Simulation summary

r²SCAN predicts that Na2Fe2Ge2N [C2/m] has a modulus of rigidity of 33 GPa and a Young's modulus (Y) of 83 GPa.
r²SCAN gives the (02-21) surface of Rh4GaGe3 [No. 146] a surface energy γ of 1.44 J/m^2.